Ba<sub>2</sub>O<sub>6</sub>SnTi (P4/mmm, No. 123), +0.5% (001) biaxial strain / DFT (PBEsol) / strain along the (001) plane normal -0.325 %
Co<sub>2</sub>HfSi<sub>2</sub> (I4/mmm, No. 139), +1.6% (001) biaxial strain / DFT (PBEsol) / strain along the (001) plane normal -1.327 %
As<sub>2</sub>Ni<sub>2</sub>Sr (I4/mmm, No. 139), +1% (001) biaxial strain / DFT (PBE) / strain along the (001) plane normal -2.422 %
CoFe<sub>4</sub>Pt<sub>3</sub> (I4/mmm, No. 139), +2.4% (001) biaxial strain / DFT (PBE) / strain along the (001) plane normal -2.888 %